{"formula": "ZrMoN2", "sg": "P-6m2", "xc": "DFT (LDA)", "theoretical band gap E_g [eV]": 0.00}
{"formula": "ZrSSe", "case": "sheet, two layers, parallel, S over Se", "xc": "DFT (LDA)", "remark": "doubtful", "ionization potential (IP) [eV]": 6.00}
{"formula": "potassium lithium telluride KLiTe", "sg": "P4/nmm", "xc": "MACE-MPA-0+D3(BJ) (machine-learned potential)", "formation enthalpy [eV atom⁻¹]": -1.12}
{"formula": "alpha-FeSO4", "xc": "TPSS", "max. atomic spin moment m_s [μB]": 3.626, "observed": "ordered moment = 4.1 μB (CrVO4 type, for Fe)"}
{"formula": "Sn2Ge2SSe3", "sg": "Pm", "case": "(2,2) superlattice", "xc": "rev-vdW-DF2", "volume [Å³/atom]": 24.8}
{"formula": "InBNAs", "sg": "R3m", "xc": "DFT (r2SCAN)", "theoretical band gap E_g [eV]": 0.00}
{"formula": "Zn2SeTe", "sg": "P3m1", "xc": "DFT (PBEsol)", "electron effective mass [mₑ]": 0.09}
{"formula": "lanthanum silver oxide LaAgO2", "sg": "R-3m", "xc": "DFT (r2SCAN)", "electron effective mass [mₑ]": 0.77}
{"formula": "GaAlSiO", "sg": "P3m1", "xc": "DFT (PBE)", "density of states N(E) averaged over approximately E_F ± 0.4 eV [states/eV per atom]": 0.369}
{"formula": "gallium selenide GaSe", "case": "nanosheet, 2L, θ = 180°, Se-over-hollow registry", "xc": "PBE+D3(BJ)", "bilayer E_bind per unit area [J m-2]": 0.295}
{"formula": "PtO2", "case": "sheet", "xc": "rSCAN", "theoretical band gap E_g [eV]": 1.99}
{"formula": "MgCdTe2", "sg": "P-4m2", "xc": "DFT (PBE)", "harmonic average of the effective mass of holes over crystal directions [mₑ]": 0.293}
{"formula": "intermetallic Mo6AlIr", "sg": "P-4m2", "case": "(2,2) superlattice", "xc": "DFT (PBE)", "formation enthalpy [eV atom⁻¹]": -0.16}
{"formula": "cobalt nickel platinum silicide Co2NiPtSi4", "sg": "Pmm2", "case": "(2,2) superlattice", "xc": "DFT (PBEsol)", "formation enthalpy [eV atom⁻¹]": -0.56}
{"formula": "Ga3AlN2P2", "sg": "Cm", "xc": "MACE-MPA-0 (machine-learned potential)", "isotropic shear modulus μ (Hill approximation) [GPa]": 41.15, "VRH Young's modulus [GPa]": 106.5, "polycrystalline Poisson's ratio ν (Hill average)": 0.295, "Vickers hardness predicted by an empirical model [GPa]": 6.213, "longitudinal wave velocity of the polycrystalline aggregate [km s⁻¹]": 5.728, "polycrystalline shear wave velocity [km s⁻¹]": 3.090}
{"formula": "MgHgO2", "sg": "P3m1", "xc": "DFT (PBEsol)", "formation enthalpy [eV atom⁻¹]": -1.39}
{"formula": "WSeTe", "case": "nanosheet, 2L, θ = 0°, Te-over-hollow registry", "xc": "DFT (r2SCAN)", "remark": "doubtful", "E_vac − E_CBM [eV]": 4.48}
{"formula": "intermetallic CuPt", "sg": "P4/mmm", "case": "(3,3) superlattice", "xc": "DFT (PBE)", "bulk resistivity × MFP, c direction [10⁻¹⁶ Ω m²]": 12.17}
{"formula": "Cd2SeSO8", "sg": "Amm2", "case": "(1,1) superlattice", "xc": "PBE0@PBE", "theoretical band gap E_g [eV]": 4.66}
{"formula": "NbCr2RuCN", "sg": "Pm", "case": "(2,2) superlattice", "xc": "DFT (LDA)", "remark": "doubtful: a missing or small moment may come from starting with too little spin, or none", "density of states N(E) averaged over approximately E_F ± 0.4 eV [states/eV per atom]": 0.704}
{"formula": "Pt2SeSTe2", "sg": "P3m1", "case": "(1,1) superlattice", "xc": "PBE+D3(BJ)", "formation enthalpy [eV atom⁻¹]": -0.38}
{"formula": "iridium oxide IrO2", "case": "nanosheet", "xc": "r²SCAN+rVV10", "remark": "doubtful: it includes the strain energy of another functional's geometry", "formation enthalpy [eV atom⁻¹]": -0.59}
{"formula": "cubic SrZrO3", "xc": "PW91", "remark": "doubtful", "harmonic average of the effective mass of holes over crystal directions [mₑ]": 1.272}
{"formula": "HfZrSn2S4Se4", "sg": "P3m1", "case": "1 + 1 superlattice", "xc": "DFT (PBEsol)", "theoretical band gap E_g [eV]": 0.45}